First-principles data

amorphous 59HfO2–41TiO2 (mol%) by r2SCAN+rVV10 (remark: a learned potential made the glass) => ρ 7.322 g/cm³, elastic modulus 141.090 GPa, average cation coordination number 6.128, average bond length 2.041 Å, ΔEf -3.552 eV/atom
amorphous Sb50Ga13Si7S30 by r2SCAN+rVV10 (remark: a learned potential made the glass; the alloy has partly unmixed) => cv (harmonic, 500 K) 0.297 kJ/(kg K), cv (harmonic, 600 K) 0.299 kJ/(kg K)
amorphous Al40O60, Ni_{i}, site average by HSE06 (remark: this method missed its lab check; a learned potential made the glass) => Et − EV, vertical transition 0 → +1 2.52 eV, EC − Et, vertical transition 0 → +1 2.94 eV
amorphous Si47C30N17H6 (mass density 2.497 g cm⁻³) by r2SCAN+rVV10 (remark: a learned potential made the glass) => pressure P -9.5 GPa
amorphous As45Se55 by r2SCAN with HSE06's shift (remark: a learned potential made the glass; this method failed a lab check: Tauc gap, between like materials) => computed optical band gap Eg from the Tauc plot 1.508 eV
amorphous Ta28.57O71.43, Nb_{Ta}, site average by HSE06 (remark: this method failed its lab check; a learned potential made the glass) => transition level ε(+/0) measured from the VBM 0.76 eV, transition level ε(+/0) measured down from the CBM 4.13 eV, transition level ε(0/−) measured from the VBM 4.17 eV, transition level ε(0/−) measured down from the CBM 0.72 eV
amorphous Si58H42 (mass density 1.839 g cm⁻³) by r2SCAN with HSE06's shift (remark: a learned potential made the glass; this method failed a lab check: refractive index) => n at 633 nm 3.043
amorphous Y40O60, Nb_{Y}, site average by HSE06 (remark: this method failed its lab check; a learned potential made the glass) => effective Hubbard U in charge state +1 0.69 eV, effective Hubbard U in charge state 0 0.20 eV